First-principles data

perovskite InCrO3 (100), 5.4 Å film by r2SCAN (remark: not the ground state) → magnetic moment per atom 0.60 Bohr magnetons per atom
intermetallic CrRh (110) [P4/mmm, no. 123], 11.1 Å film by r2SCAN+rVV10 → magnetic moment per atom 1.62 Bohr magnetons per atom
titanium manganese sulfide TiMn2S6 [C2/m, no. 12] by LDA → magnetic moment per atom 0.62 Bohr magnetons per atom
ferberite (FeWO4) [P2/c], (001) surface, 9.8 Å film by BEEF-vdW → magnetic moment per atom 0.67 Bohr magnetons per atom
HfVS2Se2 [C2/m], sheet, 2 layers by HISS → magnetic moment per atom 0.18 Bohr magnetons per atom
lanthanum cobalt rhodium oxide La2CoRhO6 [R-3, no. 148], (11-20) surface plane, 11.2 Å film by HISS → magnetic moment per atom 0.40 Bohr magnetons per atom
Sr2MnO3Cl (100) [P4/nmm, no. 129], 7.7 Å film by LDA → magnetic moment per atom 0.57 Bohr magnetons per atom
intermetallic Nb5WMn4 (101) [P4/mmm, no. 123], 12.0 Å film by HSE06 → magnetic moment per atom 0.36 Bohr magnetons per atom
bcc elemental iron (110), 7.9 Å film by r2SCAN → magnetic moment per atom 2.76 Bohr magnetons per atom
NiCO5 [P1, no. 1], sheet, 1 layer by TASK (remark: doubtful: the run may have ended in a false, metastable or unconverged electronic or spin state) → magnetic moment per atom 0.29 Bohr magnetons per atom
intermetallic NiCu5 (11-20) [P-3m1, no. 164], 7.5 Å film by HSE12s → magnetic moment per atom 0.17 Bohr magnetons per atom
Co6Ga2Al4ZnIn [C2/m, no. 12] by vdW-DF2 → magnetic moment per atom 0.11 Bohr magnetons per atom